orthorhombic NiB (Cmcm) / r2SCAN meta-GGA / total magnetic moment per atom 0.00 μB per atom
orthorhombic FeIn8V7O32 (Fmm2) / r2SCAN meta-GGA / theoretical energy band gap 1.12 eV
LiWMoO3(PO4)2 (Cm) / r2SCAN+U / largest local moment 0.42 μB / μ_0M 0.00 T / energy advantage of parallel spin alignment over the best alternative arrangement -2 meV per magnetic atom
rhombohedral Y6UO12 (R-3) / r2SCAN meta-GGA / formation energy of a surface O vacancy 3.59 eV
GdMgCu4 (F-43m) / r2SCAN meta-GGA / E_form -0.20 eV atom⁻¹
tetragonal SrAg8Al4 (I4/mmm) / r2SCAN meta-GGA / volumetric mass density 7.44 g/cm^3 / signed distance to the hull of all other phases (positive above) -8 meV/atom / E_coh 3.19 eV atom⁻¹ / D(E_F) 0.28 per eV per atom
In4BiAs3 (P-43m) / r2SCAN+rVV10 / E_form -0.24 eV atom⁻¹
CaPd5As2 (Immm) / r2SCAN meta-GGA / cell volume per atom 17.5 Å³ per atom
monoclinic KSbP2S6(10-1) surface (P2_1) / r2SCAN+rVV10 / ionization energy 6.22 eV
cubic Zr6Cu16Al7 (Fm-3m) / r2SCAN meta-GGA / elastic shear modulus 85 GPa / modulus of elasticity in tension 213 GPa
monoclinic C2SO4F4 (P2_1/c) / r2SCAN+rVV10 / theoretical energy band gap 5.39 eV
3R-CuScO2, neutral oxygen vacancy defect (VO), O-rich / r2SCAN meta-GGA / formation enthalpy 5.67 eV